DFT results

| Compound | Functional | Remark | Adatom adsorption energy at the lower step edge, referenced to the isolated atom (negative if bound) [eV] |
|---|---|---|---|
| Hf monomer at a close-packed step on Ir(100) | GGA-PBEsol | the same calculation in r2SCAN+rVV10 missed its lab check on metal adatoms | -9.883 |
| Ru monomer at a close-packed step on Nb(110) | r²SCAN+rVV10 | this method missed its lab check on metal adatoms; the adatom is metastable, as it's lower once it enters or rearranges the surface; the slab's magnetism may be an artefact | -6.892 |
| adsorbed Ag monomer at a type-B step (triangular microfacet) on Al(111) | GGA-PBEsol | the same calculation in r2SCAN+rVV10 missed its lab check on metal adatoms | -3.180 |
| single Ru adatom at an A step (with a square microfacet) of Re(0001) | r²SCAN+rVV10 | this method missed its lab check on metal adatoms | -7.042 |
| Pd monomer at a close-packed step on Ag(100) | GGA-PBEsol | the same calculation in r2SCAN+rVV10 missed its lab check on metal adatoms | -3.817 |
| homoepitaxial Au adatom at a close-packed step on Au(100) | r²SCAN+rVV10 | this method missed its lab check on metal adatoms | -3.611 |
| single In adatom at an A step (with a square microfacet) of Cu(111) | RPBE | the same calculation in r2SCAN+rVV10 missed its lab check on metal adatoms | -2.554 |
| single Ta adatom at an A step (with a square microfacet) of Os(0001) | RPBE | the same calculation in r2SCAN+rVV10 missed its lab check on metal adatoms | -8.514 |